First-principles data

crystal	system	functional	remark	¹⁷O quadrupole coupling C_Q (eQV_zz/h) [MHz]
InGaZnO₄ in a low-density amorphous state at 5.24 g/cm³	O atom (bonded to 2 Ga and 1 Zn; 2.50 Å from the defect) at an O vacancy holding one H (charge -1; as H on metal; the missing O was bonded to 1 In, 2 Ga and 1 Zn; nearest metals Zn at 1.6 Å, In at 2.0 Å, Ga at 2.3 Å, In at 3.2 Å and Ga at 3.4 Å)	HSE06 on r²SCAN geometries	such values missed their lab check; a learned potential made the glass; it may ionize in a larger cell; metals trap two of the electrons, and in HSE06 such forms are almost never as stable as charge +1	6.15